Simulation summary

Task: estimate the HSE06 hybrid DFT result for N_O near the interface of the SiO2-capped polar faces of GaN (1.3 Å into the amorphous SiO2 from interface 1, the Ga face, (0001), of GaN against SiO2, at a site bonded to 1 Ga + 1 Si, Fermi level at the VBM of GaN, against N2 molecules and O2 molecules) (remark: one site in one model; includes a wider rearrangement of the stack; not checked against measurements).
Answer: formation energy (charge +2) 3.25 eV

Q: What does HSE06 hybrid DFT give for near-interface N_O plus H in an a-HfO2/a-In2O3 stack (0.6 Å into the a-In2O3 from interface 1) (remark: one site in one model; a metastable level; the glass itself may hold the carrier; the passivant doesn't stay bonded at the defect; includes a wider rearrangement of the stack; its depth differs with its charge; this method missed its lab check)?
A: The transition level above valence band of amorphous In2O3 (+2/+1) is 1.97 eV.

Task: estimate the r2SCAN+rVV10 result for the removal of one surface atom as RhBr3(g) on initially bare Rh(111), after adsorbing 16.1 Br per nm² (0.75 nm² cell) (remark: not checked against measurements; a rebuilt layer, which a real surface needn't reach; an upper bound; r2SCAN+rVV10's magnetism here may be an artefact).
Answer: removal energy (at the easiest site found, with any ligands taken from the surface) 2.93 eV

Task: estimate the r2SCAN+rVV10 result for P_Cd in CdMg3Te4 (space group P-43m) (ordered alloy).
Answer: Bader charge of the P atom (defect charge +2) 0.02 e, Bader charge of the P atom (defect charge +1) 0.12 e, Bader charge of the P atom (defect charge 0) 0.01 e, Bader charge of the P atom (defect charge -1) -1.59 e, Bader charge of the P atom (defect charge -2) -1.55 e and Bader charge of the P atom (defect charge -3) -1.62 e

Q: What does G0W0@ωB97X-D3(BJ)//ωB97X-D3(BJ) give for gaseous Nb(NtBu)F2 (name: (tert-butylimido)difluoroniobium) (remark: not checked against measurements)?
A: The binding energy of occupied level 19 (counted from the highest, with levels of like energy grouped) is 26.9 eV, the binding energy of occupied level 20 (counted from the highest, with levels of like energy grouped) is 34.8 eV and the binding energy of occupied level 21 (counted from the highest, with levels of like energy grouped) is 35.5 eV.

Task: estimate the r2SCAN meta-GGA result for interstitial W in MgAl2O4 spinel (space group Fd-3m) (remark: the spin is unsure; a lower state may be missing; the guest may have taken a host atom's site).
Answer: unpaired electrons (charge +6) 0.0, unpaired electrons (charge +5) 1 and local moment on the W atom (charge +5, in its PAW sphere) 0.85 μB

Task: estimate the DFT-LDA result for a Ruddlesden-Popper Sr5Ti4O13 supercell (2 f.u.) in which Pb replaces 2 of the Sr atoms (lowest-energy arrangement found, stress-free, space group P-1, axes of the ideal Ruddlesden-Popper cell with a ≤ b) (remark: the same calculation in r2SCAN+rVV10 missed its lab check).
Answer: soft-mode frequency along a 90 cm-1, soft-mode frequency along b 59 cm-1, soft-mode frequency along c 68 cm-1, soft-mode share of the ionic permittivity along a 0.54, soft-mode share of the ionic permittivity along b 0.11 and soft-mode share of the ionic permittivity along c 0.21

Task: estimate the r2SCAN meta-GGA result for O interstitial in amorphous In-Ga-O (In:Ga = 3:1) (charge -1, with O bonded to In at 2.21 Å, In at 2.22 Å, Ga at 2.26 Å, In at 2.27 Å) (remark: a learned potential made the glass).
Answer: Bader charge of that O -1.03 e

Task: estimate the DFT (PBEsol) result for the band of the skeletal bend at B bonded to two Cl and O (one mode per cell) at the reacting site after the step O-H* + BCl3 → O-BCl2* + HCl on α-cristobalite SiO2(101) surface with 4.9 single silanol groups per nm² (in-plane cell area of 1.6 nm²) (remark: not checked against measurements; the product may have lower forms; less sure, as it couples to atoms that were held; rough, from few k-points).
Answer: infrared intensity (per cell, summed over both in-plane directions) 13 km/mol

Task: estimate the DFT-LDA result for zinc blende Al0.75Sc0.25N with Si on 8.33% of the cation sites and C on 8.33% of the anion sites (stress-free, one quasi-random Al32Sc12Si4C4N44 cell) (remark: not checked against measurements).
Answer: energy relative to the wurtzite phase 100.0 meV per formula unit

Q: What does DD-PBE0 + transition-state theory with r2SCAN prefactors give for H_i in a-Ga2O3 (number of atoms: 180, sample index: 8) (remark: a learned potential made the glass; the activation energy is too high, to judge by measurements)?
A: The log10 of the defect's diffusivity in cm²/s (at 100 °C, Fermi level at the conduction band minimum, with trapping at charge -1) is -30.0, the log10 of the defect's diffusivity in cm²/s (at 200 °C, Fermi level at the conduction band minimum, with trapping at charge -1) is -24.0, the log10 of the defect's diffusivity in cm²/s (at 300 °C, Fermi level at the conduction band minimum, with trapping at charge -1) is -20.1 and the log10 of the defect's diffusivity in cm²/s (at 400 °C, Fermi level at the conduction band minimum, with trapping at charge -1) is -17.4.

Q: What does HSE06 hybrid DFT give for interstitial C near the SiO2 interfaces with the +c and −c polar faces of 4H-SiC (interface model 3) (3.6 Å into the 4H-SiC from interface 2, the C face, (000-1), of 4H-SiC against SiO2, bonded to 1 C + 3 Si at charge +2, bonded to 1 C + 3 Si at charge -2) (remark: one site in one model; this method missed its lab check)?
A: The transition level above valence band of 4H-SiC (+2/+1) is 0.82 eV, the transition level below conduction band of 4H-SiC (+2/+1) is 2.31 eV, the transition level above valence band of amorphous SiO2 (+2/+1) is 3.51 eV, the transition level below conduction band of amorphous SiO2 (+2/+1) is 3.96 eV, the transition level above valence band of 4H-SiC (+1/0) is 1.51 eV and the transition level below conduction band of 4H-SiC (+1/0) is 1.63 eV.

Q: What does PBE0-D3(BJ)//ωB97X-D3(BJ) give for the gas-phase protolysis NbH3Cp2 + N2H4 → NbH2(NH2NH)Cp2 + H2 (remark: the same calculation in ωB97M-V missed its lab check on transition metals' reaction enthalpies)?
A: The reaction enthalpy at 298 K is 37.0 kJ/mol.

Task: estimate the rev-vdW-DF2 result for Sn_6/β-Si3N4(0001) (bare surface) (unreacted adsorbed state) (remark: the same calculation in r2SCAN+rVV10 missed its lab check; the surface is metastable, as it has a lower form).
Answer: energy of the heaped or upright form less the flat-lying form 1.82 eV

Q: What does LAK on r2SCAN geometries give for Se-substituted SiGe (F-43m, 1.56% Se occupancy on the Ge site, 3.7×10²⁰ cm⁻³) (ordered alloy phase, periodic dopants in the neutral charge state, undoped r2SCAN lattice vectors, spin-orbit effects omitted) (remark: not checked against measurements; its carriers are neither clearly free nor bound; the conduction band edge is ill-defined)?
A: The shift on doping of the lowest level into which the conduction band edge splits is -0.238 eV, the spectral weight of the lowest level into which the conduction band edge splits is 38 %, the shift on doping of the second-lowest level into which the conduction band edge splits is 0.022 eV, the spectral weight of the second-lowest level into which the conduction band edge splits is 32 %, the shift on doping of the third-lowest level into which the conduction band edge splits is 0.168 eV and the spectral weight of the third-lowest level into which the conduction band edge splits is 29 %.

Task: estimate the HSE06 on r2SCAN geometries result for an O atom (bonded to 3 In at 2.02 to 2.08 Å) in non-crystalline In–Ga–Zn oxide with [In]:[Ga]:[Zn] = 3:1:1 (melt-quench model no. 5, without defects) (remark: such values missed their lab check; a learned potential made the glass).
Answer: quadrupole coupling C_Q of ¹⁷O 5.30 MHz

Task: estimate the ωB97M-V/SMD//B3LYP-D4 result for the intermediate in the aqueous cleavage of the Si-Si bond of SiH2(SiH3)-SiH3 (a cluster model of silicon) by water (6 further explicit waters, in pure water, direct path with no adduct; at this point: with the bond broken and a new group on the center).
Answer: intrinsic atomic orbital charge on the central Si 0.83 e, intrinsic atomic orbital charge on the leaving Si -0.18 e and Si-O Wiberg bond order (new bond) 0.74

Q: What does DFT-LDA give for Al/H co-substituted tetragonal HfO2 of space group P42/nmc, with Al on 6.25% of cation sites and H on 3.12% of anion sites (fully relaxed, single Hf30Al2O62H2 SQS) (remark: the same calculation in r2SCAN+rVV10 missed its lab check)?
A: The energy relative to the polar Pca21 phase is 37.4 meV per formula unit.

Q: What does BEEF-vdW on rescaled rev-vdW-DF2 geometries give for one Ti atom replaced by Si 3.1 Å under the Si/Ti-terminated TiSi(210) surface (setting with a > c > b, off-site relaxation of Si) (remark: the same calculation in rev-vdW-DF2 missed its lab check on pure metals; a host atom moved far off its site)?
A: The substitution energy (Si taken from solid Si, Ti returned to solid Ti) is 3.31 eV and the segregation energy (from the like site 5.1 Å deep, negative if this site is favored) is -0.62 eV.

Task: estimate the r2SCAN meta-GGA result for an O atom (bonded to 2 In and 2 Zn; 3.96 Å from the defect) at an O vacancy holding one H (charge +1; as H on metal; the missing O was bonded to 1 In and 3 Zn; nearest metals Zn at 2.1 Å, Zn at 2.2 Å, Zn at 2.4 Å, In at 2.4 Å and Zn at 3.1 Å) in amorphous indium-zinc oxide (1:5 In:Zn) (remark: such values missed their lab check; a learned potential made the glass).
Answer: quadrupole coupling C_Q of ¹⁷O 3.05 MHz and field-gradient asymmetry η 0.31

Q: What does rev-vdW-DF2 give for a bilayer of ZrSSe (Se-Zr-S from the bottom) on ZrSSe (S-Zr-Se from the bottom) in AbC AcB stacking (stacking written from the bottom layer up, anion sites capitalized) (remark: not checked against measurements)?
A: The valence band maximum relative to the vacuum above is -5.890 eV and the conduction band minimum relative to the vacuum above is -5.337 eV.

Task: estimate the LAK with a full core hole on r2SCAN geometries result for the O atom (of those within 4 Å) whose 1s level changes most at an O vacancy (charge 0) in amorphous InGaZnO4 (cooled at 3 K/ps) (remark: such values missed their lab check; a learned potential made the glass; some sites may ionize in a larger cell; some sites include a lasting rearrangement of the glass).
Answer: onset of the O K-edge absorption (where the cross-section reaches 0.25 Mb, with 1 eV broadening, calibrated to ZnO's measured peak, mean over 31 sites) 531.82 eV, onset of the O K-edge absorption (where the cross-section reaches 0.25 Mb, with 1 eV broadening, calibrated to ZnO's measured peak, lowest of 31 sites) 531.00 eV, onset of the O K-edge absorption (where the cross-section reaches 0.25 Mb, with 1 eV broadening, calibrated to ZnO's measured peak, highest of 31 sites) 532.97 eV, scatter (1σ) of the onset of the O K-edge absorption (over 31 sites) 0.49 eV and onset of the O K-edge absorption (where the cross-section reaches 0.25 Mb, with 1 eV broadening, calibrated to ZnO's measured peak, mean over the 5 sites where it's bonded to 1 In and 2 Ga) 532.03 eV

Q: What does rev-vdW-DF2 give for solid C6H14S2Te (SMILES CC(C)S[Te]SC(C)C) (molecular crystal, space group P-1, Z = 2 in the primitive cell) (remark: this method missed its lab check on differences between like compounds; probably too high, as the crystal has no thermal expansion or disorder)?
A: The sublimation entropy at 298 K and 1 bar is 217 J/(mol K).

Task: estimate the r2SCAN+rVV10 result for WCl5 on clean GaN(10-10) (adsorbed as the whole molecule, 1.01 per square nanometre) (remark: not checked against measurements; at best metastable, as a reacted form is lower in r2SCAN+rVV10).
Answer: adsorption energy (negative if bound) -4.40 eV